Calculated properties

TiAl(101) on SrF2(111) (fluorite structure); r2SCAN+rVV10; spacing: 2.01 Å
P-3m1 CaMg2Sb2(0001) on P-3m1 SrMg2Sb2(0001), fit 2; r2SCAN+rVV10; work of separation: 1.33 J/m²; shortest distance across: 2.89 Å; interface dipole: 0.0782 eV
Ar (110)/BaMgF4 (010) junction; r2SCAN+rVV10 with HSE06 band edges; valence offset (film less substrate): -0.905 eV; conduction offset (film less substrate): 0.0417 eV
Cr (110)/HfO2 (110) (polar orthorhombic hafnia type) stack; r2SCAN+rVV10; spacing: 1.44 Å
ZrIr3 (100) on top of cubic C (100), fit 2; r2SCAN+rVV10 with HSE06 band edges (remark: this method failed a lab check: a barrier's change between two metals on one substrate); electron barrier: 4.16 eV; hole barrier: 1.14 eV
Si (110) with an orthorhombic BaTiO3 (010) overlayer, fit 3; r2SCAN+rVV10; work of separation: 1.87 J/m²; shortest distance across: 1.70 Å; interface dipole: -1.39 eV
Ta2Si (211) with a TiW (100) [bcc (100)] overlayer; r2SCAN+rVV10; work of separation: 4.20 J/m²; shortest distance across: 2.41 Å; contact potential: -0.564 eV
Fm-3m CaTe(100) on P-3m1 CaMg2Bi2(01-11), fit 4; r2SCAN+rVV10; work of separation: 0.266 J/m²; shortest distance across: 3.19 Å; interface dipole: 0.0481 eV
1L-MoSi2N4/1L-GaSe; r2SCAN+rVV10; binding energy: 15.9 meV/Å²; spacing: 3.44 Å; interface dipole: -0.0995 eV
BeTe (110) with a cubic ZrO2 (110) overlayer; r2SCAN+rVV10; work of separation: 0.791 J/m²; shortest distance across: 1.48 Å; interface dipole: -0.882 eV
GaS (0001)/hexagonal MoTe2 (0001) junction, fit 2; r2SCAN+rVV10 with HSE06 band edges; valence offset (film less substrate): -0.940 eV; conduction offset (film less substrate): 0.129 eV
SrSnO3 (001)/InP (110) junction; r2SCAN+rVV10 with HSE06 band edges; valence offset (film less substrate): -2.49 eV; conduction offset (film less substrate): -0.293 eV
InP/In0.625Ga0.375P on In0.625Ga0.375P(110); HSE06 + spin-orbit coupling; electron barrier from the first layer into the second: 0.119 eV; hole barrier from the first layer into the second: 0.188 eV; computed first layer's gap: 1.41 eV; computed second layer's gap: 1.72 eV
FeAs2 (101)/Ge (110) junction; r2SCAN+rVV10 with HSE06 band edges; valence offset (film less substrate): -0.620 eV; conduction offset (film less substrate): 0.0327 eV
Fm-3m Al(100) on Fdd2 Ag2O3(010); r2SCAN+rVV10 with HSE06 band edges (remark: this method failed a lab check: a barrier's change between two metals on one substrate); electron barrier: 0.244 eV; hole barrier: 1.46 eV
HfC (100) with an Al (100) overlayer, fit 2; r2SCAN+rVV10; work of separation: 2.15 J/m²; shortest distance across: 2.02 Å; contact potential: 0.226 eV
AlInAs2 (100) [zincblende (110)] with a TlSe (211) overlayer, fit 3; r2SCAN+rVV10; work of separation: 0.653 J/m²; shortest distance across: 2.40 Å; interface dipole: -0.182 eV
BaSnO3 (110) with a CaCd2Sb2 (0001) overlayer; r2SCAN+rVV10; work of separation: 0.823 J/m²; shortest distance across: 2.20 Å; interface dipole: -0.183 eV
CuInSe2 (101) with a RbIO3 (11-20) overlayer; r2SCAN+rVV10; work of separation: 0.547 J/m²; shortest distance across: 2.23 Å; interface dipole: -1.47 eV
interface of SrZr0.75Hf0.25O3 with KNbO3, strained to SrZr0.75Hf0.25O3 (001); a dielectric-dependent hybrid + spin-orbit coupling (remark: this method failed a lab check: barrier for electrons); electron barrier from the first layer into the second: -2.55 eV
Pm-3m SrZrO3(100) on Fd-3m ZnGa2O4(100); r2SCAN+rVV10; work of separation: 2.06 J/m²; shortest distance across: 1.88 Å; interface dipole: -2.17 eV
Cu2GeSe3 (010) with a Si (110) overlayer; r2SCAN+rVV10; work of separation: 2.16 J/m²; shortest distance across: 2.24 Å; interface dipole: -0.0867 eV
Sc2Te3 (001)/SiSe2 (010) junction; r2SCAN+rVV10 with HSE06 band edges; valence offset (film less substrate): 2.11 eV; conduction offset (film less substrate): -0.219 eV
cubic ZrO2 (111) with an Y2C (0001) overlayer; r2SCAN+rVV10; shortest distance across: 2.59 Å; interface dipole: 0.792 eV